{"compound": "Ta3NbRu4", "space_group": "Pmmm", "method": "MACE-MPA-0 (machine-learned potential)", "remark": "without LO-TO splitting", "highest optical phonon frequency at Γ [cm^-1]": 204}